DFT results

| crystal | space group | case | theory | computed minimum vertical gap between the valence and conduction bands [eV] | expt. |
|---|---|---|---|---|---|
| monoclinic WO3 | P21/c | on the r2SCAN structure | r2SCANh | 2.77 | smallest direct gap = 3.5 eV (direct optical gap, photoelectrochemical) |
| ScF3 | Pm-3m | - | r2SCANh | 8.76 | - |